Computed values

* initially bare AlN(10-10), after replacing 2.2 N per nm² by 3 Cl each, cell area 0.93 nm²: RPBE//r2SCAN+rVV10 E<sub>vac</sub>(modified) − E<sub>vac</sub>(unmodified), each relative to the potential deep in the slab 1.75 eV
* Si(100)-(2×1):Cl (one Cl on each dimer atom) with 1.7 Cl per nm² replaced by F, cell area 1.18 nm²: r2SCAN+rVV10 (remark: this method missed its lab check on level shifts) E<sub>vac</sub>(modified) − E<sub>vac</sub>(unmodified), each relative to the potential deep in the slab 0.11 eV